{"formula": "amorphous InGaZnO₄ generated with a cooling rate of 3 K/ps", "case": "O atom (bonded to 2 In, 1 Ga and 1 Zn; to 1 In, 1 Ga and 1 Zn without the defect; 2.49 Å from the defect) at interstitial H (charge -1; as H on metal; nearest metals Ga at 1.6 Å, Zn at 2.0 Å, Zn at 2.4 Å, Ga at 3.1 Å and Zn at 3.1 Å)", "xc": "HSE06 on r2SCAN geometries", "remark": "such values missed their lab check; a learned potential made the glass; usually not the lowest form at this charge", "oxygen-17 quadrupolar coupling C_Q [MHz]": 1.83}